DFT results

strontium niobium tin oxide (Sr₂NbSnO₆) in P4/mmm by DFT-PBE → density of electronic states g(E) within roughly 0.2 eV on either side of the Fermi level 0.290 states/eV per atom
GaAl₂B₂N₅ in Cm, [001] axis strained uniaxially by -1% by DFT-PBEsol → electron effective mass m* 0.45 m₀
lead cadmium sulfide (PbCdS₂) in P3m1 by DFT-HSE06 → calculated bandgap energy 1.80 eV
intermetallic Fe₂Co₂PtNi₃ in Pmm2, [100] axis strained uniaxially by -1.6% by DFT-PBE → magnetization M 1.42 μB per atom
hcp Cd, under an applied pressure of 2 GPa by DFT (LDA) → min. optical phonon freq. at Γ (imag. as negative) 44.58 cm-1
tungsten zirconium selenide (W₃ZrSe₈) in Pmm2, [001] axis strained uniaxially by -1% by DFT-PBEsol → density of electronic states g(E) within roughly 0.4 eV on either side of the Fermi level 0.330 states/eV per atom
Hf₃Si₃N₈ in C2 by DFT-PBEsol → calculated bandgap energy 1.73 eV
MnP-type NiSi in Pnma, +3% biaxial strain in the (001) plane by DFT-PBEsol → density of electronic states g(E) within roughly 0.2 eV on either side of the Fermi level 0.257 states/eV per atom, average in-plane stress (tensile positive) 7.830 GPa
Na₄Cr₄PAs₃ in Pmm2, under uniaxial strain of +2.4% in the [001] direction, other dimensions fixed by DFT-PBE → magnetization M 0.76 μB per atom
Co₃BN₃ in P4/mmm by rVV10 (remark: not the ground state) → density of electronic states g(E) within roughly 0.2 eV on either side of the Fermi level 0.745 states/eV per atom, spin polarisation in the vicinity of the Fermi level -4.16 %, largest on-site spin moment 1.252 Bohr magnetons
yttrium scandium aluminum nitride (YSc₂AlN₄) in R3m by DFT-r2SCAN → length of lattice vector a 3.189 Å, c-axis lattice parameter 31.05 Å, ρ_calc 4.770 g/cm^3, average nearest-neighbor distance 2.226 Å
Mg₂Hg₄S₃Se₃ in P3m1 by DFT-r2SCAN → ρ_calc 6.130 g/cm^3, average nearest-neighbor distance 2.558 Å, length of lattice vector a 4.231 Å, c-axis lattice parameter 20.69 Å, mean Hg-site bond distance (CN = 4) 2.605 Å
iron selenide (FeSe) in Cmme, under an applied pressure of 4 GPa by DFT (LDA) → magnetization M 0.00 μB per atom
PtCoGeSi in Pmn21 by rev-vdW-DF2 (remark: doubtful: it includes the strain energy of another functional's geometry) → ΔH_f -0.46 eV per atom
β-tridymite SiO₂ in P6₃/mmc, [0001] axis strained uniaxially by +0.8% by RPBE → strain energy 0.697 meV/atom, uniaxial stress (+ tensile, − compressive) 1.560 GPa
AlB₂N₃ in Cmc2₁, under an applied pressure of 8 GPa by AM05 → hole effective mass (harmonic mean over directions) 1.198 m₀
rutile NbO2 in P42/mnm by revTPSS → density of electronic states g(E) within roughly 0.2 eV on either side of the Fermi level 0.513 states/eV per atom
Sn₂Pb₄Se₃Te₃ in Cm by MACE-MPA-0 (machine-learned potential) → average volume per atom 32.3 Å^3/atom
magnesium niobium oxide (MgNb₂O₆) in P-42₁m by SevenNet-0 (machine-learned potential) → energy per atom referenced to the P42/mnm atomic arrangement 3.262 meV/atom
CdZnSeTe in P3m1 by DFT (LDA) → min. optical phonon freq. at Γ (imag. as negative) 33.43 cm-1
YScAlN3 in Imm2, +1.2% biaxial strain in the (001) plane by PET-MAD-S 1.6 (machine-learned potential) → average volume per atom 11.8 Å^3/atom
magnesium zinc scandium oxide (MgZnSc₄O₈) in F-43m by MACE-MPA-0 (machine-learned potential) (remark: without LO-TO splitting) → maximum zone-center phonon frequency (no LO-TO splitting) 588 cm-1
tungsten molybdenum sulfide (WMo₃S₈) in Pmm2, sheared by +1.8% between the [100] and [010] axes by PBE+D3(BJ) (remark: without LO-TO splitting) → maximum zone-center phonon frequency (no LO-TO splitting) 467 cm-1
SnSi₂CGe₂ in Imm2, -1% biaxial strain parallel to (001) by DFT (LDA) → calculated bandgap energy 0.00 eV